First-principles data

At the r2SCAN level, the (100) surface plane of Ti-Fe compound TiFe5 (space group F-43m) shows a surface energy γ of 2.59 J m-2. According to r²SCAN+rVV10, Y3GaN2 (space group P63/mmc) has a total magnetic moment per atom of 0.00 μB per atom. According to an optimally tuned hybrid (PBE-based, with a spin-orbit correction), the rubidium aluminum oxide Rb3AlO3 (space group C2/m) has an excess of the minimum direct energy gap over E_g as predicted by the optimally tuned hybrid of 0.00 eV. According to HSEsol, Ag8BiRh7S16 (space group Cm) has an average volume per atom of 19.5 Å³/atom. At the HSE06 with spin-orbit coupling level, spinel magnesium thioindate shows a calculated energy gap of 2.73 eV. According to r2SCAN, TaIr8As23 (space group Pm) has a mass per unit volume of 9.16 g cm⁻³, an energy relative to competing phases of 82 meV per atom and an E_coh per atom of 4.53 eV atom⁻¹. At the r2SCAN level, the barium zirconium niobium oxide Ba8ZrNb19O36 (space group P4/mmm) shows a bulk modulus K of 193 GPa. According to r2SCAN, the (102) surface of KLa20Ag3S32 (space group I-4) has a surface energy γ of 0.68 J m-2. According to r2SCAN, S as a dilute alloying solute in rock-salt niobium(IV) carbide (space group Fm-3m) has an enthalpy of solution of S substituting for C of 0.68 eV, an E_sol(S_C) at the solubility limit of 2.06 eV and a change in supercell volume on replacing one carbon atom with sulfur of 10.2 Å3. According to r2SCAN, the Sr-Ir-Ga compound SrIrGa3 (space group I4mm) has a mass per unit volume of 7.99 g cm⁻³, an energy relative to competing phases of 44 meV per atom, an E_coh per atom of 4.05 eV atom⁻¹ and a density of states at the Fermi energy of 0.47 per eV per atom. According to r2SCAN, the Rh-Pt compound Rh2Pt7 (space group P-31m) has a bulk modulus K of 253 GPa. At the r²SCAN+rVV10 level, the manganese cadmium arsenide MnCd12As23 (space group P1) shows a total magnetic moment per atom of 0.00 μB per atom. At the r2SCAN level, CeMg2Rh (space group Cmcm) (remark: the magnetic order is undecided) shows a maximum on-site magnetic moment of 0.86 μB, a J_s of 0.01 T, a Fermi-level spin polarization magnitude of 0.00 % and an energy gain of the FM state over the most stable alternative spin configuration of -2 meV per magnetic atom. At the r2SCAN level, the (0001) surface plane of Hf-Ir compound Hf5Ir3 (space group P6122) shows a workfunction of 3.54 eV. At the r2SCAN level, BaCaAlO3Cl (space group P4/nmm) shows an enthalpy of formation of -3.09 eV atom⁻¹. According to r2SCAN, the (110) surface plane of Mg-Rh compound MgRh7 (space group Fm-3m) has a workfunction of 4.52 eV. At the r2SCAN level, the manganese iron germanide Mn4FeGe3 (space group P-31m) shows an enthalpy of formation of -0.18 eV atom⁻¹. At the r²SCAN+rVV10 level, ordered AlSb0.5As0.5 (space group I-42d) shows an electron DOS mass of 0.82 m0, a valence-band DOS effective mass of 0.88 m0, a minimum energy separation to the next conduction band for states near the CBM of 0.00 eV, a minimum directional electron effective mass of 0.34 m0, an electron effective mass in the heaviest direction of 0.39 m0 and an energy separation between the CBM and the opposite-spin conduction band edge of 0.00 eV. According to r²SCAN+rVV10, calcium hydride iodide(001) surface (space group P4/nmm) has an ionization potential of 6.70 eV. At the r²SCAN+rVV10 level, Cd7Hg8IrSe8Te8 (space group P1) shows an average volume per atom of 31.1 Å³/atom. According to HSEsol, Ag15PbCdIn15Se16S16 (space group C2) (no spin) has a calculated energy gap of 0.82 eV. At the r²SCAN+U level, ScWO4 (space group Cmmm) shows a total magnetic moment per atom of 0.00 μB per atom. According to HSE06, terbium sesquitelluride (space group Fddd) (remark: 4f levels left out) has a calculated smallest direct band-gap energy E_g,dir of 1.06 eV and a calculated E_gap with SO coupling of 0.75 eV. According to r2SCAN, the copper iron selenide Cu4FeSe4 (space group I-42m) has a mass per unit volume of 6.03 g cm⁻³, an energy relative to competing phases of 12 meV per atom, an E_coh per atom of 3.64 eV atom⁻¹ and a density of states at the Fermi energy of 0.29 per eV per atom. At the the study of adsorption in HSE06+D4 (starting from r²SCAN's structures) level, the (110) surface of BeGeP2 (space group I-42d) shows a ΔE_ads of O (HSE06-D4) of -0.16 eV, a ΔE_ads of S (HSE06-D4) of -0.44 eV and a ΔE_O* − ΔE_S* at the HSE06-D4 level of 0.282 eV. According to r²SCAN+rVV10, the gadolinium bismuth selenide GdBiSe3 (space group R3m) has a total magnetic moment per atom of 0.00 μB per atom. According to HSE06, the calcium bismuth vanadium oxide Ca2BiVO6 (space group Cmc21) has a total magnetic moment per atom of 0.00 μB per atom. At the DD-RSH-CAM with spin-orbit coupling level, the calcium zinc oxide CaZn4O5 (space group P3m1) shows a calculated E_g^dir − E_g (DD-RSH-CAM) of 0.00 eV. At the r²SCAN+rVV10 level, Ag3Cd (space group I4/mmm) shows a shear elastic modulus of 29 GPa and an E of 81 GPa. According to HSE06, Pb2OF2 (space group P42/nmc) has a calculated energy gap of 3.97 eV. According to r²SCAN+U, a neutral v_Ni center in inverse spinel NFO (space group Imma) has a change in net magnetic moment per vacancy of -4 μB. At the r2SCAN level, Sr3MgGe2O8 (space group C2/c) shows a mass per unit volume of 4.91 g cm⁻³, an energy relative to competing phases of 1 meV per atom and an E_coh per atom of 5.39 eV atom⁻¹.